crystal; space group; case; theory; remark; ⁷³Ge hyperfine principal value A_1 (ordered by increasing magnitude) [MHz]; germanium-73 hyperfine tensor eigenvalue with the middle absolute value [MHz]; largest-magnitude principal value of the ⁷³Ge hyperfine tensor [MHz]
diamond-cubic Ge; -; complex of a substitutional Si impurity and a substitutional N impurity, at the measured lattice, charge 0, spin 1/2, about Cs symmetry, nucleus: Ge with 3 Ge at 2.44 to 2.45 Å, with the most spin; HSE06; the isotropic part lacks core polarization; -131; -132; -201
wurtzite AlN; P63mc; Ge on Al's site next to Mg on Al's site, charge -1, spin 1/2, about C1 symmetry, nucleus: Ge with 4 N at 1.90 to 2.00 Å, part of the defect and with the most spin; HSE06; "this charge is never the stable one; the isotropic part lacks core polarization"; -506; -507; -534
α-quartz GeO2; -; complex of Y replacing Ge and Y replacing Ge, charge -1, spin 1/2, about C1 symmetry, nucleus: Ge with 4 O at 1.73 to 1.77 Å, 2.81 Å from the atom with the most spin; HSE06; "this charge is never the stable one; the isotropic part lacks core polarization"; 2.37; 2.45; 2.73
MgO; Fm-3m; Ge on Mg's site, charge +1, spin 1/2, about Oh symmetry, nucleus: Ge with 6 O at 2.07 to 2.11 Å, part of the defect and with the most spin; HSE06; "this charge is never the stable one; the isotropic part lacks core polarization"; -1511; -1511; -1511